| Compound | Space group | Functional | r2SCAN electronic dielectric constant |
|---|---|---|---|
| orthorhombic Li2 O4 Si1 Zn1 | C2221, No. 20 | DFT (r2SCAN) | 2.78 |
| monoclinic Au1 Cl6 Cs2 Li1 | C2/m, No. 12 | DFT (r2SCAN) | 3.50 |
| orthorhombic Cs2 Hf1 Na2 Te4 | C222, No. 21 | DFT (r2SCAN) | 3.98 |
| cubic Ba2 Br1 P1 | Fd-3m, No. 227 | DFT (r2SCAN) | 5.21 |
| orthorhombic Au1 Li1 Na2 S2 | Ibam, No. 72 | DFT (r2SCAN) | 4.23 |
| orthorhombic Cs1 F5 O1 W1 | Imm2, No. 44 | DFT (r2SCAN) | 1.91 |
| Pb3(AsO4)2 | C2 | DFT (r2SCAN) | 4.31 |
| tetragonal Na1 P1 Zn1 | P4/nmm, No. 129 | DFT (r2SCAN) | 7.86 |
| antifluorite Li2Te | - | DFT (r2SCAN) | 4.56 |
| orthorhombic Cl3 K2 Tl1 | Cmcm, No. 63 | DFT (r2SCAN) | 3.01 |
| NaAl(PO4)F | C2/c | DFT (r2SCAN) | 2.47 |
| monoclinic Br1 Cl1 In1 Tl1 | P21/m, No. 11 | DFT (r2SCAN) | 5.81 |